Formula	Symmetry	Theory	Splitting of the top two valence bands [eV]
monoclinic O8PtS2	C2/m	r²SCAN+rVV10	0.50
Sr2NAt	R-3m	r²SCAN+rVV10	0.00